Calculated properties

PBE0-D3(BJ)/SMD//B3LYP-D4 with 12 explicit outer waters run on redox pair [FeCl₂(H₂O)₄]⁺/[FeCl₂(H₂O)₄]⁰ (aqueous, n = 1) (remark: the method's mean absolute error on like measurements is 0.19 V) finished: standard half-cell reduction potential versus SHE = 0.98 V
r²SCAN run on O interstitial in an amorphous HfO₂ stack between TiN(001) electrodes with 5.2 nm⁻² excess O, 1.8 Å from the electrode's outer plane at interface 2, 8.6×10¹³ per cm² (remark: one site in one model; the defect moves or rebonds away from this site) finished: number of electrons transferred from the defect to the electrode (Bader) = -0.90, nearest-neighbour distance of the O atom (O–Ti) = 1.8 Å, net Bader charge of the O atom = -1.21 e
PBE0-D3(BJ) run on gas-phase reaction InMe2(NHiPr) → InHMe2 + HN=CMe2 finished: magnitude of the imaginary vibrational frequency at the first-order saddle point = 711 cm^-1, internuclear distance of the partially broken C-H bond in the activated complex = 1.680 Å, internuclear distance of the partially broken In-N bond in the activated complex = 2.281 Å, length of the incipient In-H bond at the first-order saddle point = 1.900 Å
harmonic transition-state theory on rev-vdW-DF2 run on the reaction Ir(CH2CHCH2)(CH2CCH2)* → Ir(CH2CHCH2)* + CH2CCH2* on Ir(211) (remark: this method missed its lab check on barriers) finished: log₁₀ of the forward rate constant k_f (s⁻¹) at 200 °C = 5.1, log₁₀ of the forward rate constant k_f (s⁻¹) at 300 °C = 6.5, log₁₀ of the forward rate constant k_f (s⁻¹) at 400 °C = 7.5, log10(k_rev/s⁻¹) at 300 °C, per site at unit coverages = 5.3
r²SCAN run on B₄C (Cm, no. 8), W interstitial defect (Wᵢ) (remark: the spin is unsure; a lower state may be missing) finished: unpaired electron count at charge +2 = 0.0, unpaired electron count at charge +1 = 1, unpaired electron count at charge 0 = 0.0, unpaired electron count at charge -1 = 1, unpaired electron count at charge -2 = 0.0, unpaired electron count at charge -3 = 1
PBEsol ΔSCF on r²SCAN+rVV10 geometries run on NH₂/H-terminated Si(100)-(2×1) (one of each per dimer, all NH₂ on the same side of the dimer row), C atom (in C5H8O2; bonded to O and 2 C, and to Si of the surface) of reacted acetylacetone (enol) (inserted into a surface Si-Si bond), coverage 0.85 per nm² (remark: not checked against measurements; other products may be lower) finished: ΔBE(C 1s) vs. C bound to O and 2 C in Hacac(g), with bonds of 1.25, 1.43 and 1.50 Å to heavy atoms = -2.54 eV
HSE run on ZnInGaO4 (R3m), interstitial F finished: minimum F–In interatomic distance in charge state +1 = 2.13 Å, minimum F–O interatomic distance in charge state 0 = 2.06 Å, minimum F–Ga interatomic distance in charge state -1 = 1.97 Å
ωB97M-V/SMD//B3LYP-D4 run on aqueous cleavage of the Si-O bond of Si(OPO(OH)2)(OSiH3)2-OSiH3 (a cluster model of SiO2) by HF with H3O⁺, 3 further explicit waters, etchant at 1 mol/L, its parts already together, associative path (remark: this method missed its lab check) finished: gas-phase electronic energy term in the Gibbs free energy barrier ΔG‡ at 25 °C = -74.6 kJ/mol, implicit solvation contribution to the free energy barrier at 25 °C = 41.5 kJ/mol, ZPE contribution to ΔG‡ at 25 °C = 13.9 kJ/mol, thermal enthalpy correction to ΔG‡ (excluding ZPE) at 25 °C = -4.7 kJ/mol, entropy term (-TΔS) of the free energy barrier at 25 °C = 69.5 kJ/mol
DD-r²SCAN run on monoclinic HfO2 (P21/c), Ir on Hf's site, net spin 0 μB at charge -1 and 1 μB at charge -2 (remark: a lower electronic state was found; one charge is never the lowest (negative U); one vibration describes it poorly; such values missed their lab check) finished: mean number of phonons emitted (Huang–Rhys factor) on relaxing in charge state -1 from the charge -2 geometry = 120, effective harmonic phonon energy of the q = -1 potential energy curve in the -1/-2 configuration coordinate diagram = 26 meV, mean number of phonons emitted (Huang–Rhys factor) on relaxing in charge state -2 from the charge -1 geometry = 91, effective harmonic phonon energy of the q = -2 potential energy curve in the -1/-2 configuration coordinate diagram = 16 meV
harmonic transition-state theory on r²SCAN+rVV10//rev-vdW-DF2 run on the reaction Rh(MeCp)* + O* → Rh(cyclo[C(CH2)CHCHCHCH])* + OH* on Rh(111) (remark: the same calculation in rev-vdW-DF2 missed its lab check on barriers; the barrier may be too low, as DFT didn't follow the whole path; the slab's lower magnetic state isn't used) finished: log10 k_fwd (s⁻¹ per site, unit coverages) at 200 °C = 1.5, log10 k_fwd (s⁻¹ per site, unit coverages) at 300 °C = 3.4, log10 k_fwd (s⁻¹ per site, unit coverages) at 400 °C = 4.7, log10(k_rev/s⁻¹) at 300 °C, per site at unit coverages = 2.7
HSE06-D3(BJ)//r²SCAN+rVV10 run on hydroxylated monoclinic ZrO2(-111), with 4.5 bridging OH per nm², reaction O-H* + InMe3 → O-InMe2* + CH4 (first ligand exchange), 1.33 nm² cell finished: calculated E_gap (thin slab, incl. surface states, before reaction) = 5.54 eV, highest occupied level of the slab relative to the vacuum level before the reaction = -7.23 eV, lowest unoccupied energy level of the starting slab with respect to vacuum = -1.68 eV, calculated thin-slab band gap including surface states at the transition state = 4.97 eV, calculated thin-slab E_g including surface states after reaction and desorption of any gaseous byproduct = 5.11 eV, post-reaction HOMO level of the slab relative to E_vac (any gaseous by-product removed) = -6.73 eV
PBEsol ΔSCF on r²SCAN+rVV10 geometries run on pristine Al(111), surface Al atom (bonded to 8 Al, and to O of the adsorbate; 0.2 Å above the adsorbate-free surface's top heavy atom) beside the adsorbed product of the step MoO2Cl2 → MoO2Cl* + Cl*, coverage 0.91 per nm² (remark: its lab check passed, but had no case like this; not fully relaxed in its magnetic state; the product may have lower forms) finished: E_B(Al 2p3/2) (E_F = 0, calibrated to one experimental line) = 72.88 eV, binding energy offset of the aluminum 2p3/2 photoemission peak from the substrate's own peak = 0.24 eV
DD-PBE0 run on O interstitial in an amorphous Ga-Zn mixed oxide (Ga:Zn = 2:1 by moles of metal), at a site where it rests at charge 0 as a peroxide ion, with O bonded to Ga at 1.89 Å, Ga at 2.00 Å, Zn at 2.45 Å, and O bonded to Zn at 1.97 Å, Ga at 2.07 Å, Fermi level at the conduction band minimum, against ½O2 (remark: a learned potential made the glass; not checked against measurements, and a related check on crystals missed; one site in one model) finished: ΔE_f (charge 0) = 1.12 eV, ΔE_f (charge -2) = -2.86 eV
r²SCAN on HSE06 geometries run on 4H-SiC (P6₃mc, no. 186), Cl replacing C (Cl(C)), 4H polytype, charge 0, spin 1/2, on the hexagonal site of C, about Cs symmetry, nucleus: Si with 4 C at 1.88 to 1.91 Å and 1 Si at 2.64 Å, 2.64 Å from the atom with the most spin, mean of 2 alike finished: integrated spin magnetization in the atom's Voronoi volume = 0.055 electrons
ωB97M-V//ωB97X-D3(BJ) run on gas-phase dissociative ionization e⁻ + SMe → CH3 + S⁺ + 2 e⁻, parent molecule: methanethiyl radical (remark: not checked against measurements) finished: thermochemical threshold E_th(0 K) = 13.56 eV
ωB97M-V//ωB97X-D3(BJ) run on gas-phase dissociation SiH3(NEtMe)⁺ → SiH3⁺ + NEtMe (remark: not checked against measurements) finished: D(0 K) = 3.82 eV
r²SCAN run on amorphous indium gallium zinc oxide with an atomic ratio of In:Ga:Zn = 1:1:2, Zn atom (bonded to 4 O; 3.07 Å from the defect) at interstitial H (charge -1; as H on metal; nearest metals Zn at 1.7 Å, In at 2.0 Å, Zn at 2.5 Å, Ga at 3.1 Å and Zn at 3.1 Å) (remark: not checked against measurements; a learned potential made the glass; usually not the lowest form at this charge; without the cell's charged background, about 0.2 eV higher per unit of positive charge; with the core hole its sign may differ) finished: initial-state contribution to the Zn 1s binding energy shift from the average over Zn atoms in the defect-free film = 0.03 eV, Zn 1s binding energy shift without final-state effects, relative to the same atom in the absence of the defect = 0.01 eV
r²SCAN+rVV10 run on model ruthenium native oxide, disordered RuO₂ on Ru(0001), OH density 3.8 per nm², reaction [C4H9S]* + Ru(tmm)(CO)3 → [C4H9S]Ru(tmm)(CO)2* + CO (Ru(tmm)(CO)3 = tricarbonyl(trimethylenemethane)ruthenium) at a full inhibitor layer of butanethiol (bound by BuSH + OH* → C4H9S* + H2O; 3.8 per nm²), 1.57 nm² cell (remark: one patch of a glass that a learned potential made) finished: r‡(Ru–S) for the reacting atoms = 3.75 Å, r‡(Ru–C) for the reacting atoms = 3.37 Å
ωB97M(2)//PBE0-D3(BJ) run on gas-phase reaction HfCl3(NiPr2) → HfHCl3 + iPrN=CMe2 (remark: not checked against measurements; the saddle lies below the separated products) finished: enthalpy of activation at 298 K (one step) = 169.6 kJ/mol
transition-state theory on r²SCAN+rVV10 run on single Ag adatom at a close-packed step on the Cu(100) surface (remark: this method missed its lab check on barriers) finished: per-path rate constant for interlayer hopping down the step at 25 °C = 3.5 s⁻¹, per-path rate constant for interlayer hopping down the step at 100 °C = 850 s⁻¹, per-path rate constant for interlayer hopping down the step at 250 °C = 440000 s⁻¹, per-path rate constant for interlayer hopping down the step at 400 °C = 1.4e+07 s⁻¹
r²SCAN run on amorphous indium gallium zinc oxide with an atomic ratio of In:Ga:Zn = 1:2:1, Ga atom (bonded to 4 O; to 5 O without the defect; 2.37 Å from the defect) at an O vacancy holding one H (charge +1; as H on metal; the missing O was bonded to 1 In, 2 Ga and 1 Zn; nearest metals Zn at 1.9 Å, In at 2.0 Å, Ga at 2.4 Å, Ga at 2.9 Å and Ga at 3.2 Å) (remark: not checked against measurements; a learned potential made the glass; includes a lasting rearrangement of the glass; without the cell's charged background, about 0.2 eV higher per unit of positive charge; with the core hole its sign may differ) finished: initial-state contribution to the Ga 1s binding energy shift from the average over Ga atoms in the defect-free film = 0.10 eV, Ga 1s binding energy shift without final-state effects, relative to the same atom in the absence of the defect = 0.18 eV
transition-state theory on PBE0-D3(BJ) run on the gas-phase reaction InCl2(NHtBu) → InCl2(NH2) + Me2C=CH2 (remark: not checked against measurements) finished: decadic logarithm of k∞ in s⁻¹ at a temperature of 200 °C = -14.9, decadic logarithm of k∞ in s⁻¹ at a temperature of 300 °C = -9.9, decadic logarithm of k∞ in s⁻¹ at a temperature of 400 °C = -6.4
r²SCAN-D4//ωB97X-D3(BJ) run on the gas-phase dissociative ionization e⁻ + GaF(OH) → GaF⁺ + OH + 2 e⁻ (remark: not checked against measurements) finished: thermochemical threshold E_th(0 K) = 12.51 eV
r²SCAN run on amorphous indium zinc oxide (1:5 In:Zn) with one O replaced by N, at an O site originally bonded to Zn at 1.96 Å, Zn at 1.98 Å, Zn at 2.00 Å, In at 2.23 Å, Fermi level at the conduction band minimum, against ½N2 and ½O2 (remark: a learned potential made the glass; not checked against measurements, and a related check on crystals missed; one site in one model; in a larger cell the conduction band may take its electrons) finished: ΔE_f (charge -1) = 4.28 eV